Simulation summary

α-cristobalite SiO<sub>2</sub>(101) surface with 4.9 single silanol groups per nm², band of the C-C stretch of CH3 bonded to C (mixed with the rock of CH3 bonded to C; the lower in wavenumber of 2 such; 3 modes per cell) at the reacting site after the step O-H* + Hf(OEt)4 → O-Hf(OEt)3* + EtOH, cell covering 1.6 square nanometres by r2SCAN+rVV10 (remark: the product may have lower forms) -> average interatomic distance in the bonds that stretch 1.515 Å, longitudinal Cartesian force constant between the bonded atoms 19.0 eV/Å², share of the assigned vibration in the band 40 %